Computed values

3C-silicon carbide (space group F4̄3m, cubic), Te dopant on a C site | HSE06 | distance from the Te atom to its nearest neighbour, Si (charge 0): 2.37 Å | displacement of the Te atom from the lattice site (charge 0): 0.02 Å